compound & symmetry & system & measured & method & result \\
\hline
Ca2NiCu2 & Immm & - & - & DFT-r2SCAN & bulk modulus B0 61 GPa \\
Sr2TaO3N & Immm & - & - & DFT-HSE06 & calculated smallest direct band-gap energy Eg,dir 1.84 eV \\
ordered W0.5Mo0.5O3 & P21/c & - & - & DFT-HSE06 & calculated smallest direct band-gap energy Eg,dir 2.87 eV \\
Cs4Li3MgSbTe3 & C2/m & - & - & HSE06+D3 & formation energy per atom -1.11 eV per atom \\
molybdenum trioxide (MoO3) & P21212 & - & MoO3 (α, orthorhombic): band gap = 3.0 eV (bulk, approximate value) & DFT-HSE06 & calculated energy band gap 2.97 eV \\
Pb3TiO5 & P21 & - & - & DFT-r2SCAN & hydrogenic acceptor binding energy 113.5 meV; acceptor Bohr radius 3.9 Å; hydrogenic donor binding energy 62.1 meV; donor Bohr radius 6.7 Å; static relative permittivity εr screening a point charge 18.2 \\
PbGd8O13 & R-3m & - & - & DFT-HSE06 & calculated energy band gap 3.26 eV \\
MgZnGaS3Cl & P2/c & (100)-oriented surface & - & DFT-r2SCAN & ionization energy 7.13 eV \\
K3Rh9In3Sn8 & R-3m & - & - & r2SCAN+rVV10 & density ρ 7.24 g cm⁻³; ΔE vs. competing phases 63 meV/atom; E_coh per atom 4.36 eV per atom; Fermi-level density of states 0.70 per eV per atom \\
LiZn3S3Cl & Pmn21 & - & - & r2SCAN+rVV10 & net magnetization 0.00 Bohr magnetons per atom \\
CsTh2Te3 & P63/mmc & - & - & DFT-r2SCAN & density ρ 7.16 g cm⁻³; ΔE vs. competing phases -13 meV/atom; E_coh per atom 4.61 eV per atom; Fermi-level density of states 0.47 per eV per atom \\
FeIrSi & Pnma & (013)-oriented surface & - & DFT-r2SCAN & surface formation energy 2.15 J/m^2 \\
Na2ZnSe2 & Ibam & (101)-oriented surface & - & r2SCAN+rVV10 & surface formation energy 0.47 J/m^2 \\
Ba5Sn4O13 & P4/mmm & - & - & DFT-r2SCAN & density ρ 6.97 g cm⁻³; ΔE vs. competing phases 1 meV/atom; E_coh per atom 5.25 eV per atom \\
CoAlO3 & R-3 & - & - & DFT-HSE06 & net magnetization 0.00 Bohr magnetons per atom \\
ordered Ta0.5Nb0.5 & P42/mmc & (102)-oriented surface & - & DFT-r2SCAN & WF 3.89 eV \\